DFT results

AlBP2 (space group R3m, #160), -2% uniaxial strain along [11-20] | DFT-PBEsol | energy relative to the unstrained cell 3.789 meV/atom | uniaxial stress, positive in tension -3.762 GPa